Simulation summary

| Formula | System | Functional | Remark | Segregation energy ΔE<sub>seg</sub> from a bulk Al substitutional site (negative if bound) [eV] |
|---|---|---|---|---|
| Ti at the Σ13 (510)[001] symmetric tilt grain boundary in fcc Al | substituting on the most compressed Al site, one solute atom per 1.22 nm² | r2SCAN | this method missed its lab check; may depend on the cell's size | 0.47 |